[r2SCAN+rVV10] WCl₅/Ti(0001), clean surface, molecular adsorption, coverage 0.84 nm⁻² (remark: the slab's magnetism is unchecked; the slab's magnetism is probably much exaggerated; at best metastable, as a reacted form is lower in r2SCAN+rVV10): ΔΦ = 0.86 eV, absolute Hirshfeld spin moment of the adsorbate = 0.15 Bohr magnetons